Simulation summary

* Ce2YLuO6 (P3m1): DFT (PBE) max. atomic spin moment m_s 0.833 μ_B